Computed values

r²SCAN predicts that Mg<sub>5</sub>Rh<sub>3</sub> (I4/mmm) has a volume per atom of 15.9 Å3/atom.
r²SCAN predicts that Ag<sub>3</sub>Ba<sub>2</sub>CaSn<sub>4</sub> (P-4m2) has a volume per atom of 28.9 Å3/atom.
r²SCAN gives Hf2RhGa3 (P63/mmc) a G of 61.8 GPa, a Young modulus of 162 GPa, a Poisson's ratio ν of 0.31, a crystallographic density D<sub>x</sub> of 11 g/cm3, a K of 144 GPa and a universal anisotropy index A^U of 0.77.
GW (G0W0@r²SCAN) predicts that Bi<sub>2</sub>Ge<sub>2</sub>O<sub>7</sub> (C2/m) has a calculated E<sub>g</sub> (direct) of 3.70 eV, a quasiparticle residue at the top of the valence band of 0.78, a quasiparticle renormalization factor Z at the CBM of 0.83, a calculated electronic band gap E<sub>g</sub> with SOC included of 3.33 eV and a calculated direct gap E<sub>g</sub>,dir with spin-orbit coupling included of 3.33 eV.
r²SCAN gives HfMnRuZr (P4mm) an absorptive part of the interband relative permittivity at 0.5 eV of 40, an absorptive part of the interband relative permittivity at 0.75 eV of 38, an absorptive part of the interband relative permittivity at 1 eV of 28, an absorptive part of the interband relative permittivity at 1.25 eV of 26, an absorptive part of the interband relative permittivity at 1.5 eV of 20 and an absorptive part of the interband relative permittivity at 2 eV of 18.
r²SCAN+rVV10 predicts that AuCsPuTe<sub>3</sub> (P2<sub>1</sub>/m) has a 5p-projected electron count per Cs site in the occupied bands of 6.0, a barycentre of the filled part of the Cs 5p band referenced to the valence band edge E<sub>v</sub> of -8.50 eV, a 5d-projected electron count per Au site in the occupied bands of 9.7, a barycentre of the filled part of the Au 5d band referenced to the valence band edge E<sub>v</sub> of -3.90 eV, a 6d-projected electron count per Pu site in the occupied bands of 2.5 and a 5f-projected electron count per Pu site in the occupied bands of 5.2.
r²SCAN predicts that Co<sub>2</sub>Ti<sub>3</sub>Zr<sub>2</sub> (C2/m) has an energy width ΔE of the hyperbolic window of 0.00 eV and an avg. Im ε<sub>inter</sub> for λ from 800 to 2500 nm of 43.
r²SCAN gives Mg<sub>4</sub>O<sub>24</sub>Sc<sub>3</sub>Si<sub>8</sub> (P2) a Drude plasma frequency of 0.53 eV, a Fermi velocity v<sub>F</sub> (rms) of 0.67 ×10⁵ m/s, a figure of merit ρ<sub>0λ</sub> of 199 ×10⁻¹⁶ Ω m², a lowest plasma frequency ω<sub>p</sub> of 0.18 eV, a max. plasma freq. of 0.87 eV and a product of bulk resistivity and mean free path (ρ<sub>0λ</sub>) along the optimal axis of 89.1 ×10⁻¹⁶ Ω m².
r²SCAN+U gives AsMnO<sub>6</sub>Sr (P312) a fractional change in magnetic moment per fractional change in volume of 0.70 and a K of 108 GPa.
HSE gives Ruddlesden-Popper Ca<sub>4</sub>O<sub>10</sub>Ti<sub>3</sub> a calculated E<sub>g</sub> (direct) of 4.04 eV and a calculated electronic band gap E<sub>g</sub> with SOC included of 4.03 eV.
r²SCAN+rVV10 gives C<sub>8</sub>H<sub>7</sub>F<sub>3</sub>O<sub>6</sub>PbS (P-1) a ⟨V<sub>Bader</sub>⟩(Pb) of 23.6 Å3, a ⟨V<sub>Bader</sub>⟩(H) of 5.2 Å3, a ⟨V<sub>Bader</sub>⟩(C) of 10.0 Å3, a ⟨V<sub>Bader</sub>⟩(O) of 15.8 Å3, a ⟨V<sub>Bader</sub>⟩(S) of 4.8 Å3 and a ⟨V<sub>Bader</sub>⟩(F) of 15.0 Å3.
HSE gives SrGa4Se7 (Pmn21) a calculated band-gap energy of 2.76 eV.
r²SCAN predicts that Ac<sub>2</sub>CeO<sub>6</sub>Rb<sub>2</sub> (C2/m) has a volume per atom of 22.2 Å3/atom.
r²SCAN+U gives Ba<sub>6</sub>Co<sub>5</sub>O<sub>24</sub>Si<sub>6</sub>Zn (P1) an enthalpy of formation of -2.76 eV per atom.
r²SCAN+rVV10 shifted to the HSE06 gap predicts that CeCs<sub>4</sub>O<sub>4</sub> (C2/m) has a static refractive index n(0) of 1.95, a high-frequency relative permittivity of 3.80, an optical constant n at 589 nm of 2.01, a birefringence Δn at long wavelengths of 0.090, a birefringence at a wavelength of 589 nm of 0.101 and an Abbe coefficient of 21.
r²SCAN predicts that Ca<sub>3</sub>Si<sub>5</sub> (P-62m) has a shortest Si–Si bond length of 2.35 Å and a shortest Ca–Si distance of 3.13 Å.
r²SCAN gives Ti9NbAl2 (P4/mmm) a shortest Ti–Ti bond length of 2.85 Å, a shortest Ti–Al distance of 2.86 Å and a shortest Ti–Nb distance of 2.87 Å.
r²SCAN shifted to the HSE06 gap gives Ba<sub>3</sub>In<sub>2</sub>O<sub>6</sub> (I4/mmm) a static refractive index n(0) of 1.99, a high-frequency relative permittivity of 3.97, an optical constant n at 589 nm of 2.07, a birefringence Δn at long wavelengths of 0.030, a birefringence at a wavelength of 589 nm of 0.044 and a lowest photon energy with direct absorption coefficient α<sub>dir</sub> ≥ 1 μm⁻¹ of 2.85 eV.
r²SCAN+rVV10 predicts that In<sub>4</sub>P<sub>4</sub>SZn (R3m) has a B/G of 2.15, a longitudinal elastic wave velocity (v<sub>l</sub>) of 4.96 km s⁻¹, a shear-wave speed c<sub>s</sub> of 2.66 km s⁻¹, a Debye sound velocity v<sub>D</sub> of 2.97 km s⁻¹, a θ<sub>D</sub> of 304 K and an amorphous limit of the lattice thermal conductivity of 0.68 W/m·K.
r²SCAN predicts that O<sub>6</sub>PuRb<sub>2</sub>Tl<sub>3</sub> (C2/m) has an enthalpy of formation of -1.71 eV per atom.
HSE predicts that ScTe<sub>2</sub> (Immm) has a calculated electronic band gap E<sub>g</sub> with SOC included of 0.00 eV.
r²SCAN gives BaNi<sub>10</sub>Y (Pmmm) a Drude plasma frequency of 3.57 eV, a Fermi velocity v<sub>F</sub> (rms) of 2.99 ×10⁵ m/s, a figure of merit ρ<sub>0λ</sub> of 13.8 ×10⁻¹⁶ Ω m², a lowest plasma frequency ω<sub>p</sub> of 3.35 eV, a max. plasma freq. of 3.89 eV and a product of bulk resistivity and mean free path (ρ<sub>0λ</sub>) along the optimal axis of 11.4 ×10⁻¹⁶ Ω m².
r²SCAN predicts that Ge<sub>2</sub>Pt (Cmce) has a 11 component of the elastic stiffness tensor in Voigt notation of 217 GPa, a 12 component of the elastic stiffness tensor in Voigt notation of 89.0 GPa, a 13 component of the elastic stiffness tensor in Voigt notation of 89.7 GPa, a 22 component of the elastic stiffness tensor in Voigt notation of 217 GPa, a 23 component of the elastic stiffness tensor in Voigt notation of 99.9 GPa and a 33 component of the elastic stiffness tensor in Voigt notation of 222 GPa.
r²SCAN+rVV10 gives Ba<sub>2</sub>Bi<sub>4</sub>In<sub>2</sub>Y (C2/m) a Drude plasma frequency of 2.77 eV, a Fermi velocity v<sub>F</sub> (rms) of 5.78 ×10⁵ m/s, a figure of merit ρ<sub>0λ</sub> of 40.0 ×10⁻¹⁶ Ω m², a lowest plasma frequency ω<sub>p</sub> of 1.76 eV, a max. plasma freq. of 3.32 eV and a product of bulk resistivity and mean free path (ρ<sub>0λ</sub>) along the optimal axis of 28.3 ×10⁻¹⁶ Ω m².
r²SCAN shifted to the HSE06 gap predicts that Cu<sub>3</sub>O<sub>5</sub>Sr<sub>2</sub> (Cmmm) has a refractive index at 589 nm for light polarized along a of 3.15, a refractive index n along [010] at λ = 589 nm of 2.65 and a refractive index n<sub>c</sub> at 589 nm of 1.90.
r²SCAN predicts that AuPtRhY (Pmmm) has an absorptive part of the interband relative permittivity at 3 eV of 21 and an absorptive part of the interband relative permittivity at 5 eV of 7.5.
r²SCAN predicts that RuSrZn<sub>3</sub> (C2/m) has a reflectance at 450 nm of 48 %, a reflectance at 550 nm of 50 %, a reflectance at 633 nm of 50 % and a reflectance at 650 nm of 50 %.
r²SCAN+rVV10 gives GaLa<sub>3</sub>Se<sub>6</sub> (Cmc2<sub>1</sub>) an E(VB) − E(VB−1) of 0.01 eV.
r²SCAN predicts that BaGe<sub>4</sub>Ir<sub>4</sub>La (P4/mmm) has a volume per atom of 19.9 Å3/atom.
r²SCAN gives Ta<sub>14</sub>WZr (Cmmm) an unscreened free-carrier plasma energy ħω_p of 6.59 eV, a minimum principal-axis bare plasma energy ħω_p,min of 5.83 eV, a lowest plasmon excitation energy of 21.58 eV, a plasmonic quality factor −ε<sub>1</sub>/ε<sub>2</sub> at 633 nm of 0.59, an absorptance averaged over the solar spectrum in the opaque limit of 32 % and a luminous transmittance T<sub>lum</sub> for a 10 nm thin film of 43 %.
r²SCAN gives ScZn<sub>11</sub> (I4<sub>1</sub>/amd) a ⟨V<sub>Bader</sub>⟩(Sc) of 13.6 Å3 and a ⟨V<sub>Bader</sub>⟩(Zn) of 15.0 Å3.
r²SCAN gives Ge<sub>3</sub>Ir<sub>4</sub>La<sub>2</sub>Rh (P-4m2) a shortest Ir–Ge distance of 2.47 Å, a shortest Rh–Ir distance of 2.53 Å and a shortest La–Ir distance of 3.23 Å.